Ba2In2MgSr [Pmc2_1, No. 26] by DFT-r2SCAN => average QTAIM charge of Ba 0.96 e, average QTAIM charge of Sr 1.27 e, average QTAIM charge of Mg 1.03 e, average QTAIM charge of In -2.11 e
HfRhZn2 [Pmmn, No. 59] by DFT-r2SCAN => closest Rh–Zn contact distance 2.64 Å, closest Hf–Rh contact distance 2.69 Å
C2H8N4O6Zn [P-1] by r²SCAN+rVV10 => theoretical minimum vertical gap between the valence and conduction bands 4.41 eV
MgNbRu2 [Fm-3m, No. 225] by DFT-r2SCAN => formation energy from the elements -0.30 eV atom⁻¹
BaCaCuGeSi2 [Fmmm, No. 69] by DFT-r2SCAN => bulk resistivity times mean free path along the axis where the product is largest 176 ×10⁻¹⁶ Ω m²
CrF6Zn2 [P2_1/c, No. 14] by r²SCAN+U => me* at 19° from c 0.52 m_e, electron effective mass m* along a direction tilted 19° from the reciprocal axis a* 0.64 m_e, conduction-band effective mass along b 0.65 m_e
MgMn2S4 [P2/m] by DFT-r2SCAN => E_hull 77 meV atom⁻¹, crystal binding energy relative to isolated atoms 3.91 eV atom⁻¹, ρ_calc 3.34 g/cm^3
Ir2Sn2Y [P4/nmm, No. 129] by DFT-r2SCAN => Fermi-level DOS projected onto Y 4d orbitals (per eV per Y atom) 0.72, Fermi-level DOS projected onto Ir 5d orbitals (per eV per Ir atom) 0.45, Fermi-level DOS projected onto Sn 5s orbitals (per eV per Sn atom) 0.027, Fermi-level DOS projected onto Sn 5p orbitals (per eV per Sn atom) 0.35